Computed values

Within HSE, the (11-20) surface plane of O₆Pd₂Zr (space group P-31m) (7.6 Å film) is found to have an electron affinity of 6.0 eV. The (11-20) surface plane of CuInS₂ (space group R3m) (3.9 Å film) was studied in r²SCAN+D4, where its electron affinity equals 3.8 eV. Experiment gives CuInS2 (chalcopyrite, I-42d) an electron affinity of 4.04 eV. The (11-20) surface plane of As₂BaHf (space group R-3m) (4.0 Å film) was studied in HISS+SOC, where its electron affinity equals 2.5 eV. The (11-20) surface plane of Br₃NiRb (space group P6₃/mmc) (10.9 Å film) was studied in HSE (remark: not the ground state), where its electron affinity equals 3.7 eV. The (001) surface plane of F₄FeMg (space group C2/c) (7.1 Å film) was studied in BEEF-vdW, where its electron affinity equals 4.8 eV. Within TASK, an ultrathin sheet of InS₃Sb (space group C2/m) (1 layer) is found to have an electron affinity of 4.1 eV. Within DFT-LDA, the neutral selenium vacancy (V(Se)) (next to 3 Bi) in a sheet of AsBiSe₃ (45-atom cell) (remark: doubtful) is found to have an electron affinity of 5.1 eV. The (010) surface plane of ordered CdSe₀.₆Te₀.₄ (space group R3m) (4.4 Å film) was studied in r²SCAN, where its electron affinity equals 3.5 eV. The (100) surface of RbAu2AsS4 (space group I222) (9.3 Å film) was studied in vdW-DF-C09, where its electron affinity equals 4.2 eV. Within r²SCAN+rVV10, the (100) surface plane of Br₃PbTl (space group Cmcm) (8.7 Å film) is found to have an electron affinity of 3.0 eV. The (010) surface plane of ordered Ga₀.₅Al₀.₅N (space group Pna2₁) (12.6 Å film) was studied in GGA-PBEsol, where its electron affinity equals 3.4 eV. Within r²SCAN, iron substituting for copper (Fe(Cu)) in a sheet of CrCu₂S₄ (1 in 8) (remark: doubtful) is found to have an electron affinity of 5.3 eV.